Calculated properties

* HfSnS4 [P-3m1]: optB88-vdW m_e* 0.46 m_0
* indium gallium aluminum phosphide InGa4AlP6 [R3, no. 146]: PBEsol a-axis length 6.734 Å, unit-cell edge length c 19.22 Å, theoretical density 4.003 g/cm³, average distance from each atom to its closest neighbor 2.370 Å, shortest Ga nearest-neighbour distance 2.340 Å, distance from Ga to its farthest first-shell neighbor 2.389 Å